DFT results

Crystal; Symmetry; Case; Theory; Result
ZrPd2O6; P-31m; (11-20) surface, 10.2 Å film; HISS; computed band gap 2.6 eV
Ba2UCoO6; Fm-3m; point defect Nb_U, 1/4 substitution; r2SCAN meta-GGA; "net spin moment of the cell 13 μB; largest spin moment on one atom 2.694 μB"